{"compound": "cubic Cs₂Sn₂S₃", "space_group": "I2₁3, cubic", "method": "DFT-HSE06", "calculated Eg (direct) [eV]": 1.64}